Simulation summary

Formula	Symmetry	Theory	Result
SiAsH	P3m1	DFT-r2SCAN	density 2.80 g/cm³; cohesive energy 3.34 eV/atom
BaAl2O4	P6322	AFQMC on cohesion (with the RPA's size correction)	cohesive energy by AFQMC 6.22 eV per atom; share of the cohesive energy that comes from correlation 29 %
BaPtF4	I4/mcm	DD-r²SCANH with spin-orbit coupling	calculated band gap 6.61 eV
Ni2LaGe	P6_3/mmc	DFT-r2SCAN	bulk modulus 104 GPa